Simulation summary

* Pb3S2Se (space group P-1), P substituting for S (site 3 of 3), 1 in 12: SevenNet-0 (machine-learned potential) substitution energy 1.36 eV
* NiO (space group #166), antimony at the nickel position (Sb_Ni), 1 out of 14: r2SCAN meta-GGA (remark: doubtful) substitution energy 3.86 eV
* MoRe₃S₄Te₄ (space group #160), bismuth at the molybdenum position (Bi_Mo), 1 out of 4: r2SCAN meta-GGA substitution energy 3.39 eV
* Ti₃WC₂ (space group #46), boron at the carbon position (B_C) (next to 4 Ti and 2 W), 1 out of 8: DFT (PBE) substitution energy 0.66 eV